Computed values

compound	system	theory	remark	shift of the top interface's electron barrier from the stoichiometric interface's [eV]
wurtzite Al₀.₆₇Sc₀.₃₃N(0001) capacitor with short-circuited Al(111) electrodes	8 cation planes thick, ordered alloy with zigzag chains of the rarer cation, fcc Al strained to fit the film, abrupt single-domain model, with 1/3 N added for each outermost cation at its top interface, polarized away from the top interface	PBEsol on r2SCAN+rVV10 geometries	not checked against measurements; an electrode reconstructed; an electrode reconstructed in the reference capacitor	-0.13
short-circuited Ru(0001)/Hf₀.₅Zr₀.₅O₂(111)/Ru(0001) capacitor with a polar Pca2_1 film	6 cation planes thick, ordered alloy, hcp Ru strained to fit the film, abrupt single-domain model, polarization counted from cubic fluorite, with 1/2 O removed and 1/2 F added for each outermost cation at its top interface, polarized away from the top interface	TASK on r2SCAN+rVV10 geometries	not checked against measurements	-0.24
short-circuited W(110)/Hf₀.₅Zr₀.₅O₂(001)/W(110) capacitor with a polar Pca2_1 film	8 cation monolayers of ordered alloy, misfit taken up by straining the bcc W, abrupt interfaces, no domain walls, 1/2 ML of H added at the top interface (ML = one per outermost cation), downward polarization referred to cubic fluorite	LDA on r2SCAN+rVV10 geometries	not checked against measurements	0.19
a shorted capacitor of polar (Pca21) Hf0.5Zr0.5O2 (001) between Ti-ended TiN(111) electrodes	8 cation planes thick, ordered alloy, rock-salt TiN strained to fit the film, abrupt single-domain model, polarization counted from cubic fluorite, with Ti in place of all the outermost cations at its top interface, polarized away from the top interface	RPBE on r2SCAN+rVV10 geometries	not checked against measurements; the film became distorted at an interface; the reference film became distorted at an interface	0.42